First-principles data

formula	symmetry	case	theory	remark	result
TaNbO5	P2/m	+1.5% biaxial strain in the (001) plane	DFT (PBEsol)	doubtful	hole mass (harmonic mean over directions) 5.284 m_e
KZn4PO3	P-6m2, no. 187	-	DFT (PBE)	-	formation energy -0.93 eV per atom